Calculated properties

crystal	space group	system	method	result
Pd3Te	I-4	(110) surface, 14.4 Å film	r²SCAN-L	density of states within about 0.2 eV of the Fermi energy 0.441 states/eV per atom
two-layer pseudowollastonite (CaSiO3)	-	substitutional barium on the calcium site (site 2 of 2), 1-in-6 replacement	HSE06 hybrid DFT	substitution energy E_sub 0.48 eV
Ba2TeS4	P21/m, #11	substitutional phosphorus on the sulfur site (site 1 of 3), 1-in-16 replacement	DFT (PBEsol)	theoretical width of the largest electronic gap close to EF 0.582 eV; theoretical energy separation between the highest filled and lowest empty states 0.042 eV
Ni9Al2Ge	P4/mmm	-	PBEsol+DMFT	maximum long-time d-shell magnetic moment in the paramagnetic phase 0.152 μ_B; largest equal-time local magnetic moment of any d shell 1.003 μ_B
La2Zn5Sn	P21/m, #11	-	optPBE-vdW	density of states within about 0.4 eV of the Fermi energy 0.498 states/eV per atom
MgCdSSe (110)	Pmn21, #31	film thickness 10.8 Å	DFT-LDA	theoretical band gap 1.87 eV
Y2Pt9Sb	P4/mmm, #123	-	HSE06 hybrid DFT	density of states within about 0.4 eV of the Fermi energy 0.363 states/eV per atom
Ti2Rh6B (111)	Fm-3m, #225	film thickness 13.5 Å	DFT (PBEsol)	density of states within about 0.2 eV of the Fermi energy 0.781 states/eV per atom
CrNi2	I4/mmm, #139	-	DFT (PBEsol)	density of states within about 0.2 eV of the Fermi energy 1.113 states/eV per atom; average Fermi velocity 2.969 10⁵ m/s
Cu2ZrSSeTe (001)	C2/m, #12	film thickness 14.0 Å	HSEsol	theoretical lowest direct bandgap 0.964 eV
MgCu2GeTe4	I-42m, #121	-	PET-OMAD-S (machine-learned potential)	C44 23.16 GPa; isotropic Poisson ratio (VRH) 0.339
Ba2Mg2Au2SiGe3	C2	-	PET-MAD-S 1.6 (machine-learned potential)	bulk elastic modulus 61 GPa